tetragonal Al2CaCl8 (I41/acd, no. 142) was studied in r²SCAN+rVV10, where its B/G equals 5.24, its longitudinal sound velocity v_L equals 3.10 km/s, its S-wave velocity V_S equals 1.21 km/s, its average speed of sound equals 1.37 km/s, its Debye temperature equals 134 K and its lower limit of lattice thermal conductivity equals 0.33 W/m·K.

Within HSE06 hybrid DFT, trigonal GeSe3Sn2 (P3m1, no. 156) is found to have a calculated smallest direct gap of 0.34 eV, a calculated fundamental gap including spin–orbit effects of 0.24 eV and a calculated minimum vertical band gap in the presence of SOC of 0.24 eV.

Within r2SCAN meta-GGA, Nb3Mo5 (Im-3m) is found to have a mean Bader charge on niobium atoms of 0.61 e and a mean Bader charge on molybdenum atoms of -0.37 e.

Within r2SCAN meta-GGA, tetragonal AuLi2Sn2 (I41/amd, no. 141) is found to have a calculated VBM–CBM gap of 0.00 eV.

Within r²SCAN+rVV10 shifted to the HSE06 gap, monoclinic Ce2Rb3ScTe6 (C2/m, no. 12) is found to have a refractive index along c* at a wavelength of 589 nm of 2.30, a refractive index along the b axis at 589 nm of 2.48 and a refractive index at 589 nm for light polarized along a of 2.49.

Within r²SCAN+U, LiMnCrF6 (P-31c) is found to have a mean Li Bader volume of 3.4 Å³, a mean Mn Bader volume of 10.1 Å³, a mean Cr Bader volume of 7.5 Å³ and a mean F Bader volume of 13.8 Å³.

K4ThO4 (C2/m) was studied in r2SCAN meta-GGA, where its atomic volume equals 20.9 A^3/atom.

Within r²SCAN+rVV10 shifted to the HSE06 gap, monoclinic Cs2PbS4Th (P2/m, no. 10) is found to have a refractive index along c* at a wavelength of 589 nm of 2.34, a refractive index along the b axis at 589 nm of 2.51 and a refractive index at 589 nm for light polarized along a of 2.56.